DFT results

LaLuO3 (space group R-3, No. 148); DFT-PBEsol; theoretical band gap: 3.75 eV [experiment: LaLuO3 (perovskite, Pnma): optical gap = 5.6 eV]
Zr2Ge (space group I4/mcm); DFT (r2SCAN); density of states within about 0.2 eV of the Fermi level: 0.437 states/eV per atom; Drude plasma energy (mean over directions): 3.737 eV; Drude plasma energy (in the basal plane): 2.842 eV; Drude plasma energy (along c): 5.074 eV; resistivity times mean free path, ρλ (mean over directions): 17.93 10⁻¹⁶ Ω m²; resistivity times mean free path, ρλ (in the basal plane): 27.28 10⁻¹⁶ Ω m²
LuO (space group P63/mmc); hybrid DFT (HSE06); volume: 13.1 Å³ per atom
SrYAgSe3 (space group C2/m, No. 12); DFT (r2SCAN); mean distance from Y to its 6 nearest neighbours: 2.881 Å